Relaxed structures from a DFT study of SiI3CH2CHCH2 adsorbed on Co/Si-terminated CoSi2(110)

They can include metastable forms and reference structures, such as a clean host or a free molecule. Learned potentials proposed many of the starting structures, and made any amorphous part.

A slab (C3Co30H5I3Si61), relaxed in rev-vdW-DF2 with the first 54 atoms held:
102
Lattice="11.3475 0 0 -3.7825 10.6985 0 0 0 27.5" pbc="T T F"
Co 0 0 6
Si 6.935 0.446 6
Si 9.456 1.337 6
Co 5.043 1.783 6
Si 0.63 2.229 6
Si 3.152 3.12 6
Co -1.261 3.566 6
Si 5.674 4.012 6
Si 8.195 4.904 6
Co 3.783 5.349 6
Si -0.63 5.795 6
Si 1.891 6.687 6
Co -2.522 7.132 6
Si 4.413 7.578 6
Si 6.935 8.47 6
Co 2.522 8.915 6
Si -1.891 9.361 6
Si 0.63 10.253 6
Si 1.261 0.446 7.891
Co 8.195 0.892 7.891
Si 3.783 1.337 7.891
Si 6.304 2.229 7.891
Co 1.891 2.675 7.891
Si 8.826 3.12 7.891
Si 0 4.012 7.891
Co 6.935 4.458 7.891
Si 2.522 4.904 7.891
Si 5.043 5.795 7.891
Co 0.63 6.241 7.891
Si 7.565 6.687 7.891
Si -1.261 7.578 7.891
Co 5.674 8.024 7.891
Si 1.261 8.47 7.891
Si 3.782 9.361 7.891
Co -0.63 9.807 7.891
Si 6.304 10.253 7.891
Co 0 0 9.783
Si 6.935 0.446 9.783
Si 9.456 1.337 9.783
Co 5.043 1.783 9.783
Si 0.63 2.229 9.783
Si 3.152 3.12 9.783
Co -1.261 3.566 9.783
Si 5.674 4.012 9.783
Si 8.195 4.904 9.783
Co 3.783 5.349 9.783
Si -0.63 5.795 9.783
Si 1.891 6.687 9.783
Co -2.522 7.132 9.783
Si 4.413 7.578 9.783
Si 6.935 8.47 9.783
Co 2.522 8.915 9.783
Si -1.891 9.361 9.783
Si 0.63 10.253 9.783
Co 8.161 0.875 11.586
Co 1.895 2.674 11.58
Co 6.984 4.461 11.624
Si 5.099 5.787 11.627
Si 7.515 6.697 11.612
Co 5.639 8.041 11.62
Si 1.229 0.484 11.678
Si 3.788 1.369 11.672
Si 6.314 2.254 11.661
Si 8.832 3.079 11.674
Si 0.013 3.99 11.716
Si 2.555 4.895 11.716
Si -1.254 7.558 11.709
Si 1.277 8.452 11.743
Si 3.742 9.351 11.73
Co -0.626 9.813 11.746
Si 6.263 10.264 11.679
Co 0.636 6.228 11.788
Co 8.655 7.132 13.443
Si -2.177 9.37 13.386
Co 11.212 0.173 13.549
Co 5.054 1.952 13.538
Si 3.071 3.045 13.528
Co 10.12 3.298 13.521
Co 4.056 5.147 13.492
Si 4.478 7.453 13.543
Si 0.765 10.398 13.451
Si 6.917 0.539 13.553
Si 0.811 2.278 13.604
Si 8.293 4.784 13.614
Si -0.774 5.674 13.59
Si 2.101 6.591 13.584
Si 6.814 8.562 13.615
Co 2.557 8.931 13.641
Si 9.168 1.228 13.668
Si 6.035 4.042 13.717
H -0.244 8.191 14.861
H 1.639 4.753 15.178
C 1.454 5.837 15.241
C -0.045 6.078 15.364
C -0.427 7.512 15.72
H -1.505 7.596 15.954
H -0.504 5.377 16.084
H 2.039 6.207 16.101
I 2.779 9.07 16.307
Si 0.445 8.458 17.093
I -0.785 10.587 17.282
I 0.59 7.234 19.213

A slab (C3Co30H5I3Si61), relaxed in rev-vdW-DF2 with the first 54 atoms held:
102
Lattice="11.3475 0 0 -3.7825 10.6985 0 0 0 27.5" pbc="T T F"
Co 0 0 6
Si 6.935 0.446 6
Si 9.456 1.337 6
Co 5.043 1.783 6
Si 0.63 2.229 6
Si 3.152 3.12 6
Co -1.261 3.566 6
Si 5.674 4.012 6
Si 8.195 4.904 6
Co 3.783 5.349 6
Si -0.63 5.795 6
Si 1.891 6.687 6
Co -2.522 7.132 6
Si 4.413 7.578 6
Si 6.935 8.47 6
Co 2.522 8.915 6
Si -1.891 9.361 6
Si 0.63 10.253 6
Si 1.261 0.446 7.891
Co 8.195 0.892 7.891
Si 3.783 1.337 7.891
Si 6.304 2.229 7.891
Co 1.891 2.675 7.891
Si 8.826 3.12 7.891
Si 0 4.012 7.891
Co 6.935 4.458 7.891
Si 2.522 4.904 7.891
Si 5.043 5.795 7.891
Co 0.63 6.241 7.891
Si 7.565 6.687 7.891
Si -1.261 7.578 7.891
Co 5.674 8.024 7.891
Si 1.261 8.47 7.891
Si 3.782 9.361 7.891
Co -0.63 9.807 7.891
Si 6.304 10.253 7.891
Co 0 0 9.783
Si 6.935 0.446 9.783
Si 9.456 1.337 9.783
Co 5.043 1.783 9.783
Si 0.63 2.229 9.783
Si 3.152 3.12 9.783
Co -1.261 3.566 9.783
Si 5.674 4.012 9.783
Si 8.195 4.904 9.783
Co 3.783 5.349 9.783
Si -0.63 5.795 9.783
Si 1.891 6.687 9.783
Co -2.522 7.132 9.783
Si 4.413 7.578 9.783
Si 6.935 8.47 9.783
Co 2.522 8.915 9.783
Si -1.891 9.361 9.783
Si 0.63 10.253 9.783
Si 3.758 1.314 11.637
Co 6.905 4.471 11.619
Co 0.612 6.234 11.59
Co 5.709 8.053 11.593
Co -0.599 9.794 11.614
Si 1.285 0.411 11.689
Si 6.301 2.227 11.707
Co 1.884 2.681 11.732
Si 8.776 3.115 11.678
Si -0.022 4.031 11.664
Si 2.502 4.947 11.671
Si 5.034 5.844 11.688
Si 7.58 6.69 11.699
Si -1.276 7.559 11.681
Si 1.262 8.442 11.672
Si 3.806 9.323 11.699
Co 8.195 0.864 11.782
Si 6.361 10.276 11.781
Si 0.477 2.205 13.428
Si 6.766 0.293 13.532
Co 4.913 1.8 13.466
Si 3.239 3.323 13.495
Co 10.042 3.612 13.484
Si 5.61 4.102 13.536
Co 3.694 5.582 13.548
Si -0.651 5.812 13.537
Si 6.93 8.433 13.54
Co 2.559 8.648 13.518
Si -1.731 9.284 13.516
Si 9.493 1.334 13.647
Si 8.109 4.896 13.56
Si 1.624 6.561 13.65
Co 8.824 7.13 13.571
Si 4.645 7.696 13.638
Si 0.665 10.147 13.599
Co -3.607 10.654 13.653
C 7.252 0.875 15.295
C 8.773 0.939 15.427
H 6.813 1.884 15.417
H 5.352 10.622 15.661
H 6.79 0.219 16.053
H 9.04 2.97 16.202
I -3.143 10.422 16.294
C 9.18 1.924 16.537
I 1.056 3.672 16.631
Si -0.423 1.788 17.249
H 8.521 1.775 17.413
I -0.48 1.557 19.7

A slab (C3Co30H5I3Si61), relaxed in rev-vdW-DF2 with the first 54 atoms held:
102
Lattice="11.3475 0 0 -3.7825 10.6985 0 0 0 27.5" pbc="T T F"
Co 0 0 6
Si 6.935 0.446 6
Si 9.456 1.337 6
Co 5.043 1.783 6
Si 0.63 2.229 6
Si 3.152 3.12 6
Co -1.261 3.566 6
Si 5.674 4.012 6
Si 8.195 4.904 6
Co 3.783 5.349 6
Si -0.63 5.795 6
Si 1.891 6.687 6
Co -2.522 7.132 6
Si 4.413 7.578 6
Si 6.935 8.47 6
Co 2.522 8.915 6
Si -1.891 9.361 6
Si 0.63 10.253 6
Si 1.261 0.446 7.891
Co 8.195 0.892 7.891
Si 3.783 1.337 7.891
Si 6.304 2.229 7.891
Co 1.891 2.675 7.891
Si 8.826 3.12 7.891
Si 0 4.012 7.891
Co 6.935 4.458 7.891
Si 2.522 4.904 7.891
Si 5.043 5.795 7.891
Co 0.63 6.241 7.891
Si 7.565 6.687 7.891
Si -1.261 7.578 7.891
Co 5.674 8.024 7.891
Si 1.261 8.47 7.891
Si 3.782 9.361 7.891
Co -0.63 9.807 7.891
Si 6.304 10.253 7.891
Co 0 0 9.783
Si 6.935 0.446 9.783
Si 9.456 1.337 9.783
Co 5.043 1.783 9.783
Si 0.63 2.229 9.783
Si 3.152 3.12 9.783
Co -1.261 3.566 9.783
Si 5.674 4.012 9.783
Si 8.195 4.904 9.783
Co 3.783 5.349 9.783
Si -0.63 5.795 9.783
Si 1.891 6.687 9.783
Co -2.522 7.132 9.783
Si 4.413 7.578 9.783
Si 6.935 8.47 9.783
Co 2.522 8.915 9.783
Si -1.891 9.361 9.783
Si 0.63 10.253 9.783
Co 8.175 0.886 11.592
Co 1.921 2.712 11.595
Co 6.969 4.442 11.607
Si 7.521 6.666 11.616
Co 5.665 8.024 11.637
Si 1.235 0.506 11.69
Si 3.787 1.35 11.696
Si 6.292 2.217 11.679
Si 8.829 3.093 11.675
Si 0.015 3.985 11.711
Si 5.063 5.774 11.702
Si -1.271 7.563 11.716
Si 1.232 8.463 11.695
Si 3.776 9.367 11.661
Co -0.669 9.816 11.674
Si 6.284 10.273 11.68
Si 2.585 4.933 11.79
Co 0.627 6.218 11.771
Co 10.115 3.312 13.527
Si 5.865 3.959 13.532
Si -0.821 5.679 13.535
Co 8.634 7.142 13.452
Si 4.402 7.612 13.522
Co 2.544 8.96 13.494
Si -2.091 9.397 13.459
Si 0.659 10.271 13.511
Co 11.236 0.216 13.554
Si 6.912 0.475 13.558
Co 5.037 1.814 13.556
Si 0.842 2.329 13.631
Si 3.132 3.104 13.556
Si 8.227 4.787 13.612
Si 1.988 6.694 13.601
Si 6.855 8.625 13.603
Si 9.178 1.23 13.65
Co 3.985 5.306 13.657
C -0.267 6.258 15.275
C 1.254 6.263 15.359
H -0.662 7.284 15.395
H 1.575 5.215 15.513
H -0.733 5.628 16.053
H 2.469 7.986 16.081
I 4.678 5.262 16.29
C 1.802 7.189 16.47
H 0.983 7.701 17.003
Si 2.808 6.217 17.707
I 1.477 4.368 18.64
I 3.771 7.622 19.475
